Crystal & Symmetry & Theory & Average electron effective mass [m_e] \\
\hline
orthorhombic CuGaC$_4$P$_2$N$_2$ & Cmm2 & GAM & 1.65 \\
MgZn3Se3Te & Amm2 & r2SCAN & 0.15 \\